{"formula": "single Sr impurity in hydrogenated a-SiC with 42% H", "case": "cell average, taking the minimum-energy configuration from each cell", "xc": "HSE06 on r²SCAN geometries", "remark": "not checked against measurements; the glass is a bond-switching model; a charge between them is left out, as it didn't stay on the guest", "transition level above valence band (+2/0) [eV]": 1.42}